Mg(Hf) in monoclinic ordered Hf₀.₅Zr₀.₅O₂ (space group Pc) (μ_tot(q = +1) = 1 μB, μ_tot(q = 0) = 0 μB, q = 0 in a metastable atomic configuration) was studied in r²SCAN (remark: the same atoms are lower as another defect; the host also self-traps holes; such energies were too low in their lab check), where its vertical photoionization energy (hole release from charge +1) equals 1.40 eV.
Within DD-r2SCAN, V(C) in 4H-SiC (C(k) site, total magnetization 1 μ_B (q = -1) and 0 μ_B (q = -2)) (remark: one charge is never the lowest (negative U); this level is far from its measurements; such values missed their lab check) is found to have a vertical photoionization energy (electron release from charge -2) of 1.23 eV and a vertical emission energy if radiative (hole capture at charge -2) of 2.27 eV.
Within DD-r2SCAN, V(Si) in Si (N↑ − N↓ equivalent to 1 μB at q = -1 and 0 μB at q = -2) (remark: the spin is unsure; a lower electronic state was found; such values missed their lab check) is found to have a vertical photoionization energy (electron release from charge -2) of 0.41 eV and a vertical emission energy if radiative (hole capture at charge -2) of 0.74 eV.
Within HSE06, Os(Al) in sapphire (Al₂O₃) (μ_tot(q = -4) = 1 μB, μ_tot(q = -5) = 2 μB, q = -4 in a metastable atomic configuration) (remark: one charge is never the lowest (negative U); the same atoms are lower as another defect; a lower electronic state was found; an unsure charge correction; such energies were too low in their lab check) is found to have a vertical photoionization energy (electron release from charge -5) of 3.27 eV and a vertical emission energy if radiative (hole capture at charge -5) of 4.84 eV.
Within r²SCAN, F on O's site next to interstitial H in monoclinic HfO2 (space group P21/c) (on the O site with 3 Hf neighbours at a mean 2.08 Å, net spin 1 μB at charge -1 and 0 μB at charge -2, in a metastable form at charge -2) (remark: one charge is never the lowest (negative U); one charge would lose its carrier to a band; such energies were too low in their lab check) is found to have a vertical photoionization energy (electron release from charge -2) of 0.36 eV.
Se(N) in β-Si₃N₄ (space group P6₃/m) (at the N site with 3 Si neighbors (average distance 1.74 Å), spin moment 0 μB in the +1 charge state and 1 μB in the 0 charge state, with the 0 charge state in a metastable structure) was studied in r²SCAN (remark: one charge is never the lowest (negative U); such energies were too low in their lab check), where its vertical photoionization energy (electron release from charge 0) equals 2.85 eV and its vertical emission energy if radiative (hole capture at charge 0) equals 2.13 eV.
Interstitial C in beta-Ga2O3 (space group C2/m) (net spin 1 μB at charge -1 and 0 μB at charge -2) was studied in r²SCAN (remark: such energies were too low in their lab check), where its vertical photoionization energy (electron release from charge -2) equals 1.14 eV.
Al on Zr's site in monoclinic ZrO2 (space group P21/c) (net spin 2 μB at charge +1 and 1 μB at charge 0) was studied in HISS (remark: the same atoms are lower as another defect; the host also self-traps holes; such values missed their lab check), where its vertical photoionization energy (hole release from charge +1) equals 2.45 eV.
Within r²SCAN, the W(In)-Hᵢ complex in monoclinic InGaZnO₄ (space group P2/m) (ordered-cation cell, In site, coordination number 6 (O), d_avg = 2.19 Å, M = 1 μB (q = +3), M = 2 μB (q = +2)) (remark: the pair isn't bound at some charges; such energies were too low in their lab check) is found to have a vertical photoionization energy (electron release from charge +2) of 1.03 eV and a vertical emission energy if radiative (hole capture at charge +2) of 0.76 eV.
V(O) in hafnon (HfSiO₄) (N↑ − N↓ equivalent to 1 μB at q = -1 and 0 μB at q = -2) was studied in HISS (remark: one charge is never the lowest (negative U); the spin is unsure; a lower electronic state was found; such values missed their lab check), where its vertical photoionization energy (electron release from charge -2) equals 2.21 eV, its vertical emission energy if radiative (hole capture at charge -2) equals 6.00 eV and its vertical photoionization energy (hole release from charge -1) equals 8.19 eV.
Ta(Ga) in GaN (N↑ − N↓ equivalent to 0 μB at q = +2 and 1 μB at q = +1) was studied in HSE06 (remark: such energies were too low in their lab check), where its vertical photoionization energy (electron release from charge +1) equals 0.93 eV and its vertical emission energy if radiative (hole capture at charge +1) equals 2.28 eV.
Within HSE06, the Sn(Si)-V(O) complex in α-quartz SiO₂ (space group P3₂21) (N↑ − N↓ equivalent to 1 μB at q = -1 and 0 μB at q = -2) (remark: the same atoms are lower as another defect; such energies were too low in their lab check) is found to have a vertical photoionization energy (electron release from charge -2) of 2.03 eV and a vertical emission energy if radiative (hole capture at charge -2) of 5.79 eV.
Mo on In's site in bixbyite In2O3 (space group Ia-3) (on the In site with 6 O neighbours at a mean 2.19 Å, net spin 0 μB at charge +3 and 1 μB at charge +2) was studied in r²SCAN (remark: such energies were too low in their lab check), where its vertical photoionization energy (electron release from charge +2) equals 1.36 eV.
Within r²SCAN, Y(La) in hexagonal La₂O₃ (space group P3̄m1) (N↑ − N↓ equivalent to 0 μB at q = 0 and 1 μB at q = -1) (remark: one charge would lose its carrier to a band; such energies were too low in their lab check) is found to have a vertical photoionization energy (electron release from charge -1) of 0.74 eV.
Within HSE06, the V(O)-Hᵢ complex in ZnO (μ_tot(q = +3) = 0 μB, μ_tot(q = +2) = 1 μB, q = +3 in a metastable atomic configuration) (remark: one charge is never the lowest (negative U); the pair isn't bound at some charges; such energies were too low in their lab check) is found to have a vertical photoionization energy (electron release from charge +2) of 2.51 eV.